Computed values

formula & symmetry & system & method & remark & result \\
\hline
Al4 Co2 Cu1 Ni1 & P4/mmm & neutral point defect $\mathrm{V_{Co}}$, supercell size: 32 atoms & BEEF-vdW & - & near-Fermi-level density of states (DOS, window half-width ≈ 0.4 eV) 0.475 states/eV per atom; degree of spin polarisation around E$_F$ -8.17 %; total magnetization of the cell 2.718 μ_B; largest local magnetic moment (spin contribution) 0.610 μ_B \\
Hf3 In1 N1 & Cmcm & point defect $\mathrm{Sn_{In}}$, substituted fraction x = 1/6 & PET-OMAD-S (machine-learned potential) & - & ΔE$_{sub}$ -0.49 eV \\
Fe1 Hf4 P1 & P4/mcc & point defect $\mathrm{Cl_{P}}$, substituted fraction x = 1/4 & DFT (r2SCAN) & - & ΔE$_{sub}$ 1.74 eV \\
Co2 La4 Mg3 & P2/m & - & hybrid DFT (HSE06) & - & theoretical E$_{gap}$ 0.00 eV \\
ZrInSeS & R3m & (11-20) surface, 3.6 Å film & DFT-LDA & - & near-Fermi-level density of states (DOS, window half-width ≈ 0.2 eV) 0.522 states/eV per atom \\
reidite (zirconium(IV) silicate) & I4$_1$/a & point defect $\mathrm{La_{Zr}}$, substituted fraction x = 1/4 & DFT (PBEsol) & - & ΔE$_{sub}$ 3.04 eV \\
Ge1 Si2 & I4$_1$/amd & (101)-oriented surface, film thickness: 15.2 Å, termination: H & HSE12s & - & electron affinity (EA) 3.43 eV \\
Ta2VMn3 & P63/mmc & - & GAM & doubtful & net spin moment 0.72 μ_B/atom \\